formula & symmetry & system & method & ionization potential (IP) [eV] & measured \\
\hline
K$_{3}$(CO$_{3}$)F & R-3c, rhombohedral & (0001) slab, top layer half a layer of F, then K$_{3}$CO$_{3}$, from the bulk band edges & DFT-r2SCAN & 4.72 & - \\
MgCuP & Pnma & (001) surface, ending in Mg over P, from the bulk band edges & DFT-r2SCAN & 3.29 & - \\
Pb$_{3}$SnTe$_{4}$ & P4/mmm, tetragonal & (001) slab, top layer SnTe, then PbTe, from the bulk band edges & DFT-HSE06 & 4.52 & - \\
wollastonite (CaSiO3) & P-1 & (10-1) surface, ending in O (out of Ca2O) over 2 Ca (out of Ca2O) and O, from the bulk band edges & DFT-HSE06 & 6.79 & - \\
MgTeO4 & P2/c & (010) surface, ending in 2 O over Mg, from the bulk band edges & DFT-HSE06 & 8.50 & - \\
Al$_{4}$SbAs$_{3}$ & P-43m, cubic & (100) slab, top layer half a layer of SbAs, then 2 Al, from the bulk band edges & r2SCAN+rVV10 & 5.56 & - \\
CsNb(PO$_{4}$)$_{2}$ & C2/m, monoclinic & (001) slab, top layer half a layer of Cs, then O, from the bulk band edges & DFT-r2SCAN & 5.82 & - \\
SO$_{3}$ & P2$_{1}$/c, monoclinic & (100) slab, top layer half a layer of O, then half a layer of S, half a layer of O, half a layer of S, half a layer of O and 2 O, from the bulk band edges & r2SCAN+rVV10 & 9.71 & - \\
ZnCoPdO$_{4}$ & Imma, orthorhombic & (110) slab, top layer Zn, then CoPdO$_{4}$, from the bulk band edges & DFT-HSE06 & 5.67 & - \\
Sr$_{4}$Nb$_{2}$O$_{9}$ & P6$_{3}$/m, hexagonal & (10-10) slab, top layer 2 Sr (out of Sr$_{2}$Nb$_{2}$), then 2 O, O, O, 2 Nb (out of Sr$_{2}$Nb$_{2}$) and 2 O, from the bulk band edges & DFT-HSE06 & 4.94 & - \\
cubic La$_{2}$O$_{3}$ & - & (201) slab, top layer O (out of 3 O), then La, La, 2 O, 2 O (out of 3 O) and O, from the bulk band edges & DFT-r2SCAN & 4.59 & - \\
ZnMoO$_{4}$ & P2/c, monoclinic & (111) slab, top layer O, then O, from the bulk band edges & DFT-r2SCAN & 7.85 & - \\
euclase (BeAlSiO$_{4}$(OH)) & - & (12-1) slab, top layer Be (out of BeO$_{3}$), then 2 O, BeH, 3 O (out of BeO$_{3}$) and O, from the bulk band edges & DFT-r2SCAN & 7.84 & - \\
perovskite YScO$_{3}$ & - & (121) slab, top layer O, then 2 O, O and O, from the bulk band edges & DFT-r2SCAN & 6.73 & - \\
Cu10Hg3Zn2Sn5S20 & C2 & (20-1) surface, ending in S (out of CuS2) over Zn, S, Cu, S, Sn, CuS2, Hg, CuS2, Sn, S, Cu, S, Zn, CuS2 and Sn, from the bulk band edges & DFT-r2SCAN & 5.62 & - \\
Ge$_{4}$Se$_{3}$S & P-1, triclinic & (-112) slab, top layer 2 Se, then Se, from the bulk band edges & r2SCAN+rVV10 & 5.31 & - \\
AgInSeS & Cc, monoclinic & (11-1) slab, top layer Se, then In, from the bulk band edges & DFT-HSE06 & 6.08 & - \\
Cu$_{2}$CoSnSe$_{4}$ & I-42m, tetragonal & (110) slab, top layer CoSnSe$_{2}$, then Se, from the bulk band edges & DFT-r2SCAN & 5.19 & - \\
Mg2TaN3 & C2/c & (100) surface, ending in MgN over TaN, from the bulk band edges & DFT-r2SCAN & 4.00 & - \\
Y2CrO6 & C2/c & (20-1) surface, ending in 2 O over O, from the bulk band edges & DFT-HSE06 & 7.83 & - \\
AgPS & Pnma, orthorhombic & (011) slab, top layer Ag, then P, from the bulk band edges & DFT-r2SCAN & 5.17 & - \\
Sr2AlMoO6 & I4/mmm & (110) surface, ending in Sr2O2 over AlMoO4, from the bulk band edges & r2SCAN+U & 2.63 & - \\
CuRhSiS4 & Imma & (110) surface, ending in half a plane of Cu over 2 S, from the bulk band edges & DFT-r2SCAN & 5.64 & - \\
Mg$_{2}$GeO$_{4}$ & Fd-3m, cubic & (100) slab, top layer half a layer of Mg$_{2}$O$_{4}$, then Ge, from the bulk band edges & DFT-r2SCAN & 9.16 & - \\
BaCu$_{2}$O$_{3}$ & Cmmm, orthorhombic & (001) slab, top layer half a layer of Ba, then Cu$_{2}$O$_{3}$, from the bulk band edges & DFT-HSE06 & 2.65 & - \\
Ba$_{2}$Zn$_{3}$As$_{2}$O$_{2}$ & I4/mmm, tetragonal & (101) slab, top layer half a layer of ZnO, then As, from the bulk band edges & DFT-r2SCAN & 4.10 & - \\
MgO & - & (210) slab, top layer MgO, then MgO, from the bulk band edges & DFT-r2SCAN & 5.60 & MgO (Fm-3m): ionisation energy 6.7 eV (MIES) \\
Al$_{5}$C$_{3}$N & P6$_{3}$/mmc, hexagonal & (10-12) slab, top layer half a layer of Al, then Al, half a layer of N, C, half a layer of Al and Al, from the bulk band edges & DFT-r2SCAN & 4.01 & - \\
InGeTe3 & P-31m & (10-11) surface, ending in Te over In, from the bulk band edges & r2SCAN+rVV10 & 5.44 & - \\
BaMoOF4 & Pbcm & (001) surface, ending in F over BaMoF2, from the bulk band edges & DFT-HSE06 & 5.58 & - \\
NbS$_{3}$-I & - & (001) slab, top layer 2 S, then 2 S and Nb, from the bulk band edges & r2SCAN+rVV10 & 5.02 & - \\
Gd$_{2}$Si$_{2}$O$_{7}$ & Pnma, orthorhombic & (010) slab, top layer Gd, then 2 O, from the bulk band edges & DFT-r2SCAN & 4.35 & - \\